Computed values

V$_{Hf}^{0}$ (14-fold site) in orthorhombic Hf$_3$Mo$_2$Pd (Cmmm) (supercell of 24 atoms) was studied in PBEsol, where its density of states within about 0.4 eV of the Fermi energy equals 0.968 states/eV per atom. Within SevenNet-l3i5+D3(BJ) (machine-learned potential), monoclinic BaScCuTe$_3$ (P2$_1$/m) (remark: without LO-TO splitting) is found to have an ω$_{max}$(Γ) of 220 cm^-1.